{"formula": "OsAl", "sg": "Pm-3m, #221", "case": "solute Cu atoms, Δμi ≤ 0 and vacancy E_f ≥ 0 as the only bounds on the rich limits, no limits from other compounds", "xc": "optB86b-vdW on r2SCAN geometries", "remark": "the same calculation in r2SCAN missed its lab check; this route is in doubt", "Q (V_Os mechanism, equilibrium, Os-rich, from the most stable site) [eV]": 4.08, "equilibrium activation energy for diffusion by the Al vacancy mechanism, relative to its most stable site (Os-rich limit) [eV]": 6.33, "equilibrium activation energy for diffusion by the Os vacancy mechanism, relative to its most stable site (Al-rich limit) [eV]": 3.34, "Q (V_Al mechanism, equilibrium, Al-rich, from the most stable site) [eV]": 8.54}